hexagonal vanadium disilicide in P6₂22, #180, V_Si–Br complex, Br coordination: 5 V + 9 Si; r²SCAN; net Bader charge of bromine -0.75 e; QTAIM atomic basin volume of Br 16.7 Å³